DFT results

Si(100)-(2×1):H with one H bonded to each Si of every dimer, band of the rock of CH2 bonded to C and N (mixed with the rock of CH3 bonded to C; one mode per cell) at the reacting site after the step Si-H* + Hf(NEtMe)4 → Si-NEtMe* + HfH(NEtMe)3, 1.2 nm² supercell | PBEsol (remark: not checked against measurements; the product may have lower forms) | IR intensity per cell with the field normal to the surface 1.4 km/mol
SiO₂ (amorphous, surface OH: 4.1 nm⁻²), band of the antisymmetric Si-Cl stretch of Cl bonded to Si (one mode per cell) at the reacting site after the step O-H* + SiHCl3 → O-SiHCl2* + HCl, 1.5 nm² supercell | PBEsol (remark: not checked against measurements; one small patch, and a learned potential made the glass; the product may have lower forms; rough, from few k-points) | infrared intensity per cell, sum of the two in-plane polarizations 61 km/mol